- ZrSSe in P-3m1, two-dimensional structure, 2 layers: DFT (LDA) cleaving energy 0.24 J m-2
- rhombohedral KNbO3 in R3m, Cl substituting for O (ClO), 4.76% Cl: DFT-PBE c 7.111 Å, mean shortest interatomic distance from the doping site 2.549 Å, ΔV_atom/V_atom 3.050 %
- Tl3Br2I in P-6m2, (11-20) surface, 9.1 Å film: WC ionization energy 5.14 eV
- ordered Sn0.25Si0.25Ge0.5 in Pm, Sb substituting for Ge (SbGe) (site 2 of 6), 1 in 12: DFT-PBE (remark: doubtful) density of electronic states g(E) within roughly 0.4 eV on either side of the Fermi level 0.156 states/eV per atom